First-principles data

- Cu2VS4 (P-42m), (001) in-plane biaxial strain of +2.4%: rVV10 N(E) within ~0.2 eV of EF 0.807 states/eV per atom, elastic strain energy 7.369 meV atom⁻¹, mean in-plane stress σ∥ (positive = tensile) 2.164 GPa
- Ag2HgSnS3Se (Cm), +2% uniaxial strain along [010]: PBEsol (remark: without LO-TO splitting) top zone-centre optical mode 318 1/cm
- Cs2Ba2AsSb (P4mm), at p = 1 GPa: PBEsol (remark: without LO-TO splitting) top zone-centre optical mode 126 1/cm
- Sn8S3Se4Te (R3m): PBEsol compression modulus 56 GPa